Calculated properties

hydroxylated anatase TiO$_2$(001) at a terminal OH coverage of 4.7 nm⁻², surface Ti atom (bonded to 5 O, and to F of the adsorbate; 1.6 Å below the adsorbate-free surface's top heavy atom; one of 3 alike) beside intact adsorbed HfF4, surface concentration Γ = 0.78 nm⁻² | PBEsol ΔSCF on r2SCAN+rVV10 geometries (remark: its lab check passed, but had no case like this; the real surface's full reconstruction is left out; less sure for a transition metal in a compound) | Ti 2p3/2 relative binding energy (substrate line set to zero): 0.02 eV